First-principles data

Formula; Space group; Case; Functional; Remark; Work function Φ [eV]; lab value
Mo3W; Cmmm; (010)-oriented surface, 6.7 Å thick; GGA-PBEsol; -; 4.8; -
HfTiCN; P4/mmm; (110)-oriented surface, 4.5 Å thick; GGA-PBE; -; 2.7; -
Fe; Im-3m; (110)-oriented surface, 13.6 Å thick; GGA-PBEsol; -; 4.7; work function 5 eV (single crystal, (110) face)
C11b WSi2; -; (001)-oriented surface, 3.9 Å thick; PW91; -; 4.5; WSi2 (I4/mmm): work function 4.7 eV (approximate mid-value of reported values)
SbVSe4; Imma; (110)-oriented surface, 10.3 Å thick; GGA-PBE; -; 5.1; -
HfZnSb2; R3m; (11-20)-oriented surface, 9.0 Å thick; GGA-PBE; -; 4.5; -
In2ScYN4; Cm; (010)-oriented surface, 5.0 Å thick; r²SCAN; -; 4.1; -
Sn2CuPt; -; (10-10) film, approximately 11 Å thick, with Pb on the outermost Sn sites; GGA-PBE; -; 3.9; -
TaSi3C2Ge2; P3m1; (11-20)-oriented surface, 6.7 Å thick; r²SCAN; -; 4.8; -
khatyrkite (CuAl2); -; (100)-oriented surface, 15.2 Å thick; GGA-PBE; -; 4.4; -
CsCl-type AlRu; -; (110)-oriented surface, 8.4 Å thick; r²SCAN; -; 4.7; -
In3Ag2; P-3m1; (0001)-oriented surface, 5.8 Å thick; r²SCAN; doubtful; 4.1; -
Fe2CaPAs; I4mm; (100)-oriented surface, 3.9 Å thick; GGA-PBEsol; -; 4.0; -
Sn2HfSTe5; -; sheet; GGA-PBEsol; doubtful; 5.2; -
WGeSi; I4mm; (110) surface, 9.3 Å film; GGA-PBE; -; 4.4; -
TiZrHfN3; Imm2; (010)-oriented surface, 6.7 Å thick; GGA-PBEsol; -; 2.5; -